{"compound": "TlBiSn6Te8 (thallium bismuth tin telluride)", "space_group": "Fm-3m", "method": "DFT-HSE06", "remark": "without spin-orbit coupling", "theoretical band-gap energy [eV]": 0.26}
{"compound": "CaSc2Te4 (calcium scandium telluride)", "space_group": "P2/m", "method": "HSE06 with spin-orbit coupling", "theoretical band-gap energy [eV]": 0.54}
{"compound": "Al2Zn4AgLiO8", "space_group": "Pm", "method": "DFT-HSE06", "theoretical band-gap energy [eV]": 2.64}
{"compound": "CsCuThTe3 (cesium copper thorium telluride)", "space_group": "Cmcm", "method": "DFT-HSE06", "theoretical band-gap energy [eV]": 1.80}
{"compound": "ZnFe2As2O8H2", "space_group": "C2/m", "method": "r2SCAN+U", "theoretical band-gap energy [eV]": 1.25}
{"compound": "Ge3SiO", "space_group": "P3", "method": "DFT-HSE06", "theoretical band-gap energy [eV]": 0.94}
{"compound": "Al3SbTe3", "space_group": "P21", "method": "DFT-HSE06", "theoretical band-gap energy [eV]": 1.82}
{"compound": "KLiMgTe2 (potassium lithium magnesium telluride)", "space_group": "I-4m2", "method": "optB86b-vdW", "theoretical band-gap energy [eV]": 2.21}
{"compound": "IrCu3 intermetallic", "space_group": "I4/mmm", "method": "DFT-r2SCAN", "theoretical band-gap energy [eV]": 0.00}
{"compound": "Sr2Bi2O5 (strontium bismuth oxide)", "space_group": "Pnma", "method": "DFT-HSE06", "theoretical band-gap energy [eV]": 3.18}
{"compound": "Mg23RuMo8O48 (magnesium ruthenium molybdenum oxide)", "space_group": "R3", "system": "start: r²SCAN", "method": "GW (G0W0@r2SCAN)", "theoretical band-gap energy [eV]": 1.75}
{"compound": "Ga13Al14Ge2As27", "space_group": "R3", "method": "r2SCANh", "theoretical band-gap energy [eV]": 1.34}
{"compound": "CaMgZnP2 (calcium magnesium zinc phosphide)", "space_group": "P2/m", "method": "HSE06 with spin-orbit coupling", "theoretical band-gap energy [eV]": 1.62}
{"compound": "Cs2Pt(CN)4", "space_group": "I4/mcm", "method": "DFT-HSE06", "theoretical band-gap energy [eV]": 1.50}
{"compound": "β-bismuth oxide", "experiment": "band gap 2.58 eV (β, indirect)", "method": "HSEsol", "theoretical band-gap energy [eV]": 2.64}
{"compound": "CaPm30PtN30 (calcium promethium platinum nitride)", "space_group": "R-3", "method": "DFT-HSE06", "remark": "4f levels left out", "theoretical band-gap energy [eV]": 1.20}